1. Pt_S in free-standing monolayer 1T-PtS2: dielectric-dependent range-separated hybrid r2SCAN (remark: the defect holds the carrier little better than the perfect sheet does; such values missed their lab check) charge-state transition level (0/−1) referenced to the VBM 3.00 eV, charge-state transition level (0/−1) under the CBM 0.16 eV, Fermi-level position of the 0/-1 charge-state transition, with the vacuum level as zero -4.26 eV
2. the aqueous cleavage of the Si-O bond of SiF-O at a corner of the cube Si8O12, whose other corners bear H (a cluster model of SiO2) by water, 3 further explicit waters, in pure water, associative path: B3LYP-D4/C-PCM (remark: this method missed its lab check) Gibbs free energy increase at 25 °C between the two points that define the ωB97M-V barrier 63.4 kJ/mol
3. rearranged OH-terminated amorphous InGaZnO4 with 1.7 OH/nm² replaced by Br, reaction OH(surface) + HBr(g) → Br(surface) + H2O(g), 1.16 nm² surface cell: rev-vdW-DF2//r2SCAN+rVV10 (remark: not checked against measurements; one patch of a glass that a learned potential made) average reaction energy from zero to this coverage -0.93 eV, average ΔE of reaction over the coverage range from 0.9 per nm² to the present coverage -0.76 eV
4. gas-phase DI process e⁻ + BCl(NH2) → 2e⁻ + BCl⁺ + NH2: PBE0-D3(BJ)//ωB97X-D3(BJ) (remark: not checked against measurements) thermodynamic energy threshold E_thr at 0 K 14.02 eV
5. dissociation of LaBr2(NH2) into LaBr(NH2) and Br in the gas phase: ωB97M-V//ωB97X-D3(BJ) (remark: not checked against measurements) bond dissociation energy at 0 K 4.78 eV
6. a-InGaO (In:Ga = 1:2), Ga atom (bonded to 5 O; 2.04 Å from the defect) at an O vacancy (charge 0; the missing O was bonded to 1 In and 2 Ga; nearest metals Ga at 1.4 Å, Ga at 2.0 Å, In at 2.1 Å, Ga at 3.4 Å and Ga at 3.4 Å): DFT-r2SCAN (remark: such values missed their lab check; a learned potential made the glass) nuclear quadrupole coupling constant C_Q of ⁷¹Ga 25.2 MHz, asymmetry ηQ of the quadrupole coupling tensor 0.66
7. gas-phase dissociation MeC≡CMe → CH3CCCH2 + H, parent molecule: 2-butyne: ωB97M-V//ωB97X-D3(BJ) (remark: not checked against measurements) bond dissociation energy at 0 K 3.81 eV
8. CF3COOH on O-precovered W(110) (half monolayer, threefold hollows, 2×1 periodicity), adsorbed without dissociation, 0.88/nm²: rev-vdW-DF2 (remark: not checked against measurements) energy of adsorption, negative when adsorption is favorable -1.20 eV
9. organosilicate glass (SiCOH) with two methyl groups to three Si (modelled as Si27C18O45H54), reaction Si-CH3 + H2S → Si-SH + CH4 of one molecule with one Si-CH3 bond, at one 1.85 Å bond picked as typical, with the attacked Si bonded to 3 O and 1 C, and the leaving C to 3 H and 1 Si at angles of 108°, 112° and 113° to the bond: PBE0-D3(BJ) on r2SCAN+rVV10 geometries (remark: not checked against measurements; the glass is a bond-switching model) encounter complex energy relative to the infinitely separated molecule and glass -0.32 eV
10. missing silicon atom near the interface of pseudomorphic Si0.75Ge0.25 on Si(001), 0.7 Å into the Si0.75Ge0.25 from interface 1, at a site bonded to 1 Ge + 3 Si, Fermi level at the VBM of Si0.75Ge0.25, against Si: HISS (remark: one site in one model; not checked against measurements) ΔEf, charge state +2 4.44 eV, ΔEf, charge state +1 4.30 eV, ΔEf, charge state 0 4.43 eV, ΔEf, charge state -1 5.05 eV, ΔEf, charge state -2 6.06 eV
11. polar orthorhombic (Pca21) Hf0.5Zr0.5O2 with Gd on 12.5% of the cation sites and compensating vacancies on 3.12% of the O sites, σ = 0, Hf14Zr14Gd4O62 SQS (one configuration), monodomain, direction 1 = longest axis, direction 3 = +P defined from the fluorite structure: DFT-r2SCAN (remark: not checked against measurements) stiffness tensor element c44 74 GPa, stiffness tensor element c55 57 GPa, stiffness tensor element c66 96 GPa
12. Rh2Al5 (space group P63/mmc): rev-vdW-DF2 maximum phonon frequency without non-analytical term correction (NAC) 436 cm-1, zero-point vibrational energy 0.043 eV per atom, S_vib at 298 K per mole of formula units 184.1 J/(mol K)
13. ligand-exchange pathway from WOCl4 + SiH(CH3)3 to WH(O)Cl3 + SiCl(CH3)3 in the gas phase: transition-state theory with Eckart tunneling on PW6B95-D3(BJ)//ωB97X-D3(BJ) (remark: not checked against measurements) log10 k at 100 °C (high-pressure limit, k in cm³ molecule⁻¹ s⁻¹) -21.5, log10 k at 200 °C (high-pressure limit, k in cm³ molecule⁻¹ s⁻¹) -20.1, log10 k at 300 °C (high-pressure limit, k in cm³ molecule⁻¹ s⁻¹) -19.2, log10 k at 400 °C (high-pressure limit, k in cm³ molecule⁻¹ s⁻¹) -18.5
14. a-SiO2 slab with 4.1 surface OH per nm², reaction Mo(cht)(CO)3 → Mo(cht)(CO)2* + CO (Mo(cht)(CO)3 = tricarbonyl(cycloheptatriene)molybdenum) at a full inhibitor layer of trimethoxy(propyl)silane (bound by Si(nPr)(OMe)3 + H* → SiC5H13O2* + CH4O; 2.8 per nm²), cell footprint 1.45 nm², gas pressure set to 10 Pa: transition-state theory on rev-vdW-DF2//r2SCAN+rVV10 (remark: not checked against measurements; a structure isn't fully relaxed; from a constrained structure, not a true saddle; one patch of a glass that a learned potential made; the final products' energy is unknown; the slab has a lower form; with estimated vibrations) log10(net TOF / s⁻¹) at 150 °C, without competing reactions -55.9, log10(net TOF / s⁻¹) at 250 °C, without competing reactions -45.5, log10(net TOF / s⁻¹) at 350 °C, without competing reactions -38.4
15. amorphous In-Ga-Zn oxide (In:Ga:Zn = 1:3:2), In atom (bonded to 4 O at 2.01 to 2.08 Å), defect-free, quenched sample 7: DFT-r2SCAN (remark: such values missed their lab check, which had only other elements; a learned potential made the glass) indium-115 quadrupolar coupling C_Q -209 MHz, asymmetry ηQ of the quadrupole coupling tensor 0.65
16. Sn on Ti's site in amorphous Ti42Si8N50, mean over sites: RPBE on r2SCAN geometries (remark: not checked against measurements; a learned potential made the glass; sites were chosen for an easy hop of the host's atom) hopping barrier to a neighbouring vacant Ti site 0.49 eV